Simulation summary

RbBaSrO<sub>6</sub>Cl (R3m) was studied in DD-r²SCANH, where its calculated bandgap equals 4.5 eV.
chalcopyrite BeGeP<sub>2</sub> was studied in HSE06, where its calculated bandgap equals 1.6 eV.
ZnHg2O3 (Cc) was studied in ωB97X, where its calculated bandgap equals 5.3 eV.
Within r2SCAN, ordered LaSe<sub>0.5</sub>S<sub>1.5</sub> (Imm2) is found to have a calculated bandgap of 1.8 eV.
Within PBEsol, RbBaSb (P4/nmm) is found to have a calculated bandgap of 0.9 eV.
tetragonal SrC<sub>2</sub> (I4/mmm) ((110) in-plane biaxial strain of -2.4%) was studied in TASK, where its calculated bandgap equals 2.4 eV.
Within HSE06, Zn<sub>2</sub>HgSTe<sub>2</sub> (Imm2) is found to have a calculated bandgap of 1.1 eV.
Within HSE06, SnPb<sub>4</sub>SeTe<sub>4</sub> (C2/m) is found to have a calculated bandgap of 0.8 eV.
ordered CaHg<sub>0.5</sub>Zn<sub>0.5</sub>S<sub>2</sub> (R3m) was studied in HSE06, where its calculated bandgap equals 1.9 eV.
Within BEEF-vdW, In<sub>5</sub>SnBiSb<sub>2</sub>Te (P1) is found to have a calculated bandgap of 0.0 eV.
Within HSE06, SnGe<sub>2</sub>C (R3m) (+2% (0001) biaxial strain, out-of-plane dimension fixed) is found to have a calculated bandgap of 0.0 eV.
Within PBEsol+D3, CdHg5S4Te2 (P3m1) (+2% uniaxial strain along [11-20]) is found to have a calculated bandgap of 0.0 eV.
Within HISS+SOC, V4MgC2Sb (P-6m2) is found to have a calculated bandgap of 0.0 eV.
Ir<sub>2</sub>Cd<sub>3</sub> (P-3m1) (constrained to the Ir<sub>2</sub>In<sub>3</sub> lattice) was studied in LAK, where its calculated bandgap equals 0.0 eV.
Within HSE06, BN (Fmm2) (+2% (010) biaxial strain, out-of-plane dimension fixed) is found to have a calculated bandgap of 4.5 eV. In experiments on unstrained BN (phase not stated), the band gap is 5.8 eV (298 K).
Within HISS, TiN<sub>2</sub>O<sub>6</sub>F<sub>2</sub> (P-3) is found to have a calculated bandgap of 5.2 eV.
Within HISS, TaVSn2 (I4mm) (at 2 GPa) is found to have a calculated bandgap of 0.0 eV.
Within r2SCAN, InAl<sub>3</sub>NSb<sub>3</sub> (R3m) is found to have a calculated bandgap of 0.0 eV.
Within SCAN, ordered Sn<sub>0.25</sub>Si<sub>0.75</sub> (P2/m) is found to have a calculated bandgap of 0.3 eV.
ScHfN (P-6m2) was studied in HSE06, where its calculated bandgap equals 0.0 eV.
Within HSE06, ordered Mg<sub>0.2</sub>Zn<sub>0.8</sub>S (R3m) is found to have a calculated bandgap of 3.4 eV.
Within HSE06, Y<sub>2</sub>Rh<sub>2</sub>PbSi (Imma) is found to have a calculated bandgap of 0.0 eV.
Within HSE06, CdZn<sub>5</sub>S<sub>4</sub>Te<sub>2</sub> (P3m1) (constrained to the MgZn<sub>5</sub>S<sub>4</sub>Te<sub>2</sub> lattice) is found to have a calculated bandgap of 0.5 eV.
Within r2SCAN, Sc<sub>2</sub>Pt<sub>3</sub>Al (R-3m) is found to have a calculated bandgap of 0.0 eV.
ordered Cs<sub>1.5</sub>Rb<sub>0.5</sub>PdTe<sub>2</sub> (C2) was studied in HSE06, where its calculated bandgap equals 1.3 eV.
Within LDA, Mn3ZnS2Te2 (R3m) (on the lattice of Cd3ZnS2Te2) (remark: doubtful: the gap is so narrow that the bands may be crossed or inverted) is found to have a calculated bandgap of 0.1 eV.
Within HSE06, KAgF<sub>6</sub> (R-3m) (at a pressure of 1.5 GPa) is found to have a calculated bandgap of 3.3 eV.
Sc<sub>4</sub>Te<sub>3</sub>SeS<sub>3</sub> (C2) was studied in r²SCAN+SOC, where its calculated bandgap equals 1.2 eV.
BaTa<sub>2</sub>As<sub>2</sub>O<sub>11</sub> (R-3m) ((11-20) in-plane biaxial strain of -1.2%) was studied in evGW@r²SCAN, where its calculated bandgap equals 5.7 eV.
Within HSE06, InSi3C3N (Pm) is found to have a calculated bandgap of 3.2 eV.
Ta<sub>5</sub>V (Cmmm) ((010) in-plane biaxial strain of +2.25%) was studied in LDA, where its calculated bandgap equals 0.0 eV.
ordered Ga<sub>0.4</sub>In<sub>0.6</sub>N (R3m) was studied in HSE12+SOC, where its calculated bandgap equals 1.4 eV.